Calculated properties

Formula  System  Functional  Remark  50 eV total electron ionisation (EI) cross-section [Å²]  70 eV total electron ionisation (EI) cross-section [Å²]  100 eV total electron ionisation (EI) cross-section [Å²]  200 eV total electron ionisation (EI) cross-section [Å²]  500 eV total electron ionisation (EI) cross-section [Å²]  1000 eV total electron ionisation (EI) cross-section [Å²]
gaseous ZrCpMe2  name: (cyclopentadienyl)dimethylzirconium  binary-encounter-Bethe (BEB) theory on G0W0 levels//ωB97X-D3(BJ)  not checked against measurements  24.2  25.0  23.9  18.5  10.7  6.41